Zr3TiS8 [Amm2] by PBEsol -> formation energy from the elements -1.37 eV/atom
ScInN2 [P3m1] by PET-OMAD-S (machine-learned potential) -> formation energy from the elements -0.89 eV/atom
MgHg3S3Se [Pm] by PET-MAD-S 1.6 (machine-learned potential) -> formation energy from the elements -0.57 eV/atom
Zr₂GeSiO₈ [I4̄] by PBEsol -> formation energy from the elements -2.93 eV/atom
Sn₂Si₄C₅Ge [P3m1] by PBEsol (remark: doubtful: it includes the strain energy of another functional's geometry) -> formation energy from the elements 0.18 eV/atom
Ti₃NbSi₈ [Amm2] by BLYP -> formation energy from the elements -0.26 eV/atom
NaPt₄Sb₂ [R3̄m] by r²SCAN -> formation energy from the elements -0.33 eV/atom
CaSrTi₂O₆ [Fm3̄m] by PBEsol -> formation energy from the elements -3.24 eV/atom
ScSbSeTe₂ [R3m] by PET-OMat-S (machine-learned potential) (remark: doubtful: it includes the strain energy of another functional's geometry) -> formation energy from the elements -0.76 eV/atom
Pb₂SnTiO₆ [P4/mmm] by PBE -> formation energy from the elements -1.79 eV/atom
In₃Ga₃P₄As₂ [Cm] by PBE+D3(BJ) (remark: doubtful: it includes the strain energy of another functional's geometry) -> formation energy from the elements -0.26 eV/atom
Sr₁₀As₅ClBr₄ [R3̄m] by PET-OMat-S (machine-learned potential) -> formation energy from the elements -1.66 eV/atom
Ni2In-type dicobalt germanide by LDA (remark: doubtful: it includes the strain energy of another functional's geometry) -> formation energy from the elements -0.14 eV/atom
Mn₃Fe₃Ga₂ [C2/m] by optB86b-vdW (remark: doubtful: it includes the strain energy of another functional's geometry) -> formation energy from the elements -0.06 eV/atom
CuAlCr₂S₆ [R3] by PBE (remark: doubtful: it includes the strain energy of another functional's geometry) -> formation energy from the elements -0.58 eV/atom
Ge₅Si₇ [Pmm2] by rVV10 (remark: doubtful: it includes the strain energy of another functional's geometry) -> formation energy from the elements 0.05 eV/atom